Computed values

Q: What does r2SCAN give for Pb2SnO4 [No. 1] (remark: doubtful: it includes the strain energy of another functional's geometry)?
A: The energy of mixing ΔE_mix (reference states: Sn3O4 and Pb3O4, both in space group P21/c) is -58.73 meV atom⁻¹.